{"formula": "Hf₀.₅Zr₀.₅O₂ in the tetragonal P42/nmc structure with Al replacing 12.5% of the cations, charge-balanced by vacancies on 3.12% of the O sites", "case": "ε_xx = ε_yy = -2% referred to the polar phase's (001) plane, this phase's own lowest-energy orientation, one SQS realization, Hf₁₄Zr₁₄Al₄O₆₂", "xc": "r²SCAN+rVV10", "remark": "the tetragonal cell is distorted, and is tetragonal only on average", "mass density [g cm⁻³]": 7.803, "effective polar optical phonon frequency [cm^-1]": 278}
{"formula": "a shorted capacitor of polar (Pca21) Hf0.5Zr0.5O2 (111) between Ru(0001) electrodes", "case": "6 cation planes thick, ordered alloy, hcp Ru strained to fit the film, abrupt single-domain model, polarization counted from cubic fluorite, with 1/2 O added and 1/2 H added for each outermost cation at its top interface, polarized away from the top interface", "xc": "PBEsol with a finer k-mesh on r²SCAN+rVV10 geometries", "remark": "not checked against measurements; includes any change in the interface's reconstruction", "energy change from the stoichiometric interface (relative to O2 and H2 at 0 K, uncorrected) [eV per OH added]": -2.66}
{"formula": "SiCl2 adsorbed on Ru(0001)", "xc": "detailed balance with unit sticking on r²SCAN+rVV10//rev-vdW-DF2", "remark": "the same calculation in rev-vdW-DF2 missed its lab check on binding energies", "log₁₀ of the desorption rate coefficient in s⁻¹ at 200 °C": -23.8, "log₁₀ of the desorption rate coefficient in s⁻¹ at 300 °C": -16.7, "log₁₀ of the desorption rate coefficient in s⁻¹ at 400 °C": -11.8}
{"formula": "a-SiO₂ with a surface OH coverage of 4.1 per nm²", "case": "bis(ethylbenzene)molybdenum adsorbed on a full inhibitor layer of butylphosphonic acid (bound by BuPO3H2 + OH* → PC4H10O3* + H2O; 3.4 per nm²), less one molecule per cell,, lateral cell area: 1.45 nm²", "xc": "transition-state theory on optB88-vdW//r²SCAN+rVV10", "remark": "not checked against measurements; a better pose may have been missed; one patch of a glass that a learned potential made; the slab has a lower form; with estimated vibrations", "E_a(molecular desorption, 250 °C) in the Arrhenius rate law [eV]": 1.20, "log10 of the rate coefficient for molecular desorption in s⁻¹ at 150 °C": 4.1, "log10 of the rate coefficient for molecular desorption in s⁻¹ at 250 °C": 6.8, "log10 of the rate coefficient for molecular desorption in s⁻¹ at 350 °C": 8.7}
{"formula": "aqueous-phase [Sn(C₅H₇O₂)(OH)₃(H₂O)]", "case": "distorted octahedral, singlet, ligand bound by 2 carbonyl O; ligand, in any protonation state: acetylacetonate", "xc": "ωB97M-V/SMD//B3LYP-D4 with no outer waters", "lowest Wiberg bond order from Sn to the ligand's carbonyl O": 0.40, "highest Wiberg bond order from Sn to the ligand's carbonyl O": 0.41, "minimum Sn–OH Wiberg bond order": 0.60, "largest Sn–hydroxide Wiberg bond order": 0.61, "Wiberg index of the tin–water bond": 0.26}
{"formula": "AlHI₂ on the Al/Sc-terminated (111) surface of Al₃Sc", "xc": "rev-vdW-DF2", "remark": "some starts fell apart, so it may be short-lived", "change in zero-point energy upon adsorption [eV]": 0.01, "sum of net atomic Bader charges over the adsorbate [e]": -0.89, "ΔΦ (after minus before adsorption) at one adsorbate per 1.16 nm² [eV]": 0.24, "maximum harmonic vibrational wavenumber of the adsorbate [cm^-1]": 1848}
{"formula": "bare TiN(100) surface", "case": "H2O adsorbed on a full inhibitor layer of acetylacetone (enol) (bound by Hacac → C5H7O2* + ½ H2; 3.4 per nm²), lateral cell area: 1.78 nm²", "xc": "r²SCAN+rVV10", "difference in cell dipole moment, after minus before adsorption (positive if its positive end points outward) [e Å]": 0.02, "ΔWF upon adsorption [eV]": -0.03, "zero-point correction to the adsorption energy, ΔE_ZPE [eV]": 0.12, "adsorption entropy from harmonic vibrational frequencies at 250 °C and 1 bar [J/(mol K)]": -161}
{"formula": "a single Mo adatom on Cu(100) with In in a quarter of its top layer", "xc": "r²SCAN+rVV10", "remark": "the adatom is metastable, as it's lower once it enters or rearranges the surface; the adatom is partly embedded, or the surface buckles under it; functionals disagree on its spin; the added element's arrangement is assumed", "distance to the closest Cu atom at the energetically most favorable site [angstrom]": 2.54, "adatom height at the lowest-energy site, relative to the outermost atom of the clean surface [angstrom]": 1.50, "QTAIM (Bader) charge at the minimum-energy site [e]": 0.34, "absolute Hirshfeld spin moment of the adatom at its most stable site [Bohr magnetons]": 3.92}
{"formula": "CFBrCF⁺ (rearranged) + F + 2e⁻ channel in the electron ionization of gas-phase C₂F₃Br", "case": "parent molecule: bromotrifluoroethylene", "xc": "r²SCAN-D4//ωB97X-D3(BJ)", "remark": "a ground state's spin is unsure", "thermochemical threshold at 0 K [eV]": 14.82}
{"formula": "bixbyite In₂O₃", "case": "aluminum atom occupying an indium lattice site, on In bonded to 6 O at 2.18 Å on average, magnetization 1 μB per cell at charge +1 and 0 μB per cell at charge 0, not the lowest-energy form at charge +1", "xc": "HISS", "remark": "from an extrapolated curve; such barriers missed their lab check, and real ones can be far lower", "ΔE_b for e⁻ capture (Marcus), initial charge state +1 [eV]": 0.37}
{"formula": "wurtzite GaN with Er on 4.17% of the cation sites", "case": "stress-free, one quasi-random Ga46Er2N48 cell", "xc": "LDA", "remark": "not checked against measurements", "static dielectric tensor component ε_11 = ε_22 at constant strain (3 ∥ c)": 9.94, "ε_zz (static, z ∥ c) at constant strain": 11.03}
{"formula": "F occupying the oxygen site in a-InGaZnO₄", "case": "threefold O site in the pristine host, with Ga at 1.81 Å, Zn at 2.00 Å and In at 2.10 Å", "xc": "DD-PBE0", "remark": "a learned potential made the glass; not checked against measurements; one site in one model", "reaction energy E_r for occupying the vacant O site from ½F₂ (charge state going from 0 to +1, electron chemical potential at the CBM, negative if downhill) [eV]": -3.85, "reaction energy E_r for occupying the vacant O site from ½F₂ (charge state going from +2 to +1, electron chemical potential at the CBM, negative if downhill) [eV]": -4.63}
{"formula": "Ti", "sg": "P6₃/mmc, no. 194", "case": "migration of the oxygen interstitial, approximately isotropic, value for the fastest direction, H₂O and H₂ at 1 bar each, hypothetical dilute solid solution with no compound phases", "xc": "r²SCAN+rVV10 + harmonic transition-state theory on rescaled r²SCAN geometries and vibrations", "remark": "the same calculation in r2SCAN missed its lab check on diffusivities; beyond the dilute limit, so only a formal value", "log₁₀[Φ/(atoms m⁻¹ s⁻¹)] at 100 °C": 41.9, "log₁₀[Φ/(atoms m⁻¹ s⁻¹)] at 400 °C": 32.4, "log₁₀[Φ/(atoms m⁻¹ s⁻¹)] at 800 °C": 28.1}
{"formula": "the gas-phase dissociation SOBr → SO + Br", "xc": "PBE0-D3(BJ)//ωB97X-D3(BJ)", "remark": "not checked against measurements", "dissociation energy at 0 K [eV]": 1.91}
{"formula": "S substituting for Si at the coincidence interface of Si-terminated CoSi2(111) with Si-terminated 3C-SiC(111)", "case": "one solute atom per 1.10 nm², matched at 9:13 surface cells, rotated by 13.9°, SiC strained by 1.5% and 1.5%", "xc": "GGA-PBEsol", "remark": "the same calculation in r2SCAN missed its lab check; an idealized interface, with no sites tried inside the SiC", "Rice-Wang strengthening energy per solute atom (positive = strengthening, negative = embrittling), solute remaining on the CoSi₂ surface [eV]": -0.73}
{"formula": "NiAl", "sg": "Pm-3m", "case": "free-standing 0.74 nm thick (111) film, 9 atomic layers, both faces Al-terminated, 300 K, current along [1-21]", "xc": "r²SCAN", "remark": "not checked against measurements", "ballistic conductance per unit width at E − E_F = -0.2 eV [G₀/nm]": 8.95, "ballistic conductance per unit width at E − E_F = -0.1 eV [G₀/nm]": 8.42, "ballistic conductance per unit width at E − E_F = +0.1 eV [G₀/nm]": 8.42, "ballistic conductance per unit width at E − E_F = +0.2 eV [G₀/nm]": 8.89}